Calculated properties

the aqueous oxidation of the Si-Si bond of Si(OH)3-SiH(SiH3)2 (a cluster model of silicon) by H2O2, 3 further explicit waters, etchant at 1 mol/L, an alternative to the lowest path found, multistep oxidation / ωB97M-V/SMD//B3LYP-D4 (remark: this method missed its lab check) / Gibbs free energy of activation ΔG‡ at 25 °C for the greatest climb from the reactants or any previously reached minimum 108.5 kJ/mol
oxidation of the Si–H bond in the SiGe cluster model SiH(GeH$_3$)(OH)–H by H$_2$O$_2$ in aqueous solution, 3 additional explicit water molecules, 1 M etchant, stepwise oxidation, alternative to the lowest pathway found / ωB97M-V/SMD//B3LYP-D4 (remark: this method missed its lab check; probably too high, as this functional overestimates saddles with a long O-O bond) / Gibbs free energy of activation ΔG‡ at 25 °C for the greatest climb from the reactants or any previously reached minimum 133.1 kJ/mol